Calculations on Bi$_{6}$TiO$_{8}$(PO$_{4}$)$_{2}$ (C2, #5) with DFT-r2SCAN (remark: signs depend on the cell's orientation) yield a Pockels coefficient r$_{41}$ of 0.93 pm/V and a Pockels coefficient r$_{52}$ of 0.32 pm/V. Calculations on Ag$_{3}$P$_{11}$ (Cm, #8) with DFT-r2SCAN (remark: signs depend on the cell's orientation) yield a Pockels coefficient r$_{42}$ of 1.44 pm/V, a Pockels coefficient r$_{23}$ of 1.17 pm/V, a Pockels coefficient r$_{33}$ of -1.06 pm/V, a Pockels coefficient r$_{62}$ of -0.40 pm/V, a Pockels coefficient r$_{21}$ of -0.39 pm/V and a Pockels coefficient r$_{11}$ of -0.34 pm/V.